Simulation summary

According to MS1, PbSnS2 (R-3m) has an average volume per atom of 25.7 Å³/atom.